Computed values

monoclinic chromium difluoride(010) (P2₁/c, #14), film thickness 9.3 Å / PBEsol+U / magnetization M 1.3 μB per atom
rhombohedral BiSbMnFeO₆ (R3, #146) / PBEsol / magnetization M 0.7 μB per atom